r2SCAN predicts that α-zirconium oxide phosphate has an isochoric specific heat at 298 K of 0.550 J/(g K).
r2SCAN and r2SCAN+rVV10 gives Sr3Se2S [P-3m1] a highest polar longitudinal frequency of 265 cm-1.
r2SCAN predicts that CaY2ZrN4 [P2/m] (remark: has imaginary modes) has a most imaginary phonon frequency of -188 cm-1.
r2SCAN+U gives La2MgVO6 [R-3] a nearest neighbours (V–O) of 1.93 Å, a nearest neighbours (Mg–O) of 2.05 Å and a nearest neighbours (La–O) of 2.42 Å.